Calculated properties

We ran TASK on r2SCAN+rVV10 geometries on MoTe2 (2H polytype, P63/mmc) containing 4.1×10²⁰ N atoms per cm³ on 1.56% of its Te lattice sites (layered bulk crystal, periodic neutral dopants, pristine r2SCAN+rVV10 cell, no SOC) (remark: not checked against measurements; its carriers are neither clearly free nor bound) and found that its conduction valley energy at K relative to the CB edge, undoped host is 0.027 eV, its doping-induced change in the K conduction-valley energy relative to the CBM is -0.080 eV and its K valley depth below the valence band maximum (undoped host) is 0.040 eV.